Computed values

Within DFT (PBE), zincblende indium phosphide (F-43m) is found to have a length of lattice vector a of 5.959 Å, a density of 4.577 g/cm^3, a mean nearest-neighbor separation of 2.580 Å, a d$_{min}$(P–first shell) of 2.580 Å and a longest P bond length in the first coordination shell of 2.580 Å. Experiment gives it a = 5.869 Å (cubic) and a density of 4.79 g/cm³ (300 K). Within DFT (PBE), L12 MnPd$_{3}$ (Pm-3m) is found to have a length of lattice vector a of 3.921 Å, a density of 10.30 g/cm^3 and a mean nearest-neighbor separation of 2.773 Å. Sr$_{2}$AsF (P4/mmm) (-3% biaxial strain in the (001) plane) was studied in DFT (PBEsol), where its length of lattice vector a equals 4.848 Å, its c lattice constant equals 4.109 Å, its density equals 4.628 g/cm^3, its mean nearest-neighbor separation equals 2.612 Å, its d$_{min}$(As–first shell) equals 3.177 Å and its longest As bond length in the first coordination shell equals 3.177 Å. Within DFT (PBE), Ni$_{8}$As$_{6}$BiSb (Fmm2) is found to have a length of lattice vector a of 7.471 Å, a b lattice parameter of 10.24 Å, a c lattice constant of 13.08 Å, a density of 8.298 g/cm^3, a mean nearest-neighbor separation of 2.455 Å and a d$_{min}$(Sb–first shell) of 2.546 Å.